First-principles data

Within r2SCAN meta-GGA, the Al3Ag3Co(11-20) surface (R3m, No. 160) (thickness t = 5.7 Å) is found to have a net magnetic moment of 0.23 μB/atom.
InLa2Ge (Amm2, No. 38) was studied in r2SCAN+SOC, where its computed band gap equals 0.00 eV.